DFT results

| Crystal | Space group | System | Method | Ionization energy [eV] |
|---|---|---|---|---|
| (010)-oriented monoclinic CdO$_{3}$Sn surface | P2$_{1}$/m | 9.8 Å film | SG4 | 5.73 |
| NiF3 | - | (11-20) film, about 10 Å thick, with Br for the outermost F | DFT-HSE06 | 7.40 |